DFT results

At the LAK ΔSCF on r²SCAN geometries level, a Ga atom (neighbours O at 1.83, 1.89 and 1.90 Å; H at 1.61 Å; nearest metal Zn at 3.01 Å; 1.61 Å from the defect) at an O vacancy holding two H (charge 0; as two H on metals; the missing O was bonded to 1 In, 1 Ga and 1 Zn; nearest metals Ga at 1.7 Å, Zn at 1.8 Å, In at 2.7 Å, Zn at 2.8 Å and In at 3.5 Å) in a-InGaZnO4 at a low density of 5.24 g/cm³ (remark: not checked against measurements; a learned potential made the glass) shows a core-level Ga 2p binding-energy shift (relative to its element's mean in the defect-free film) of 0.04 eV.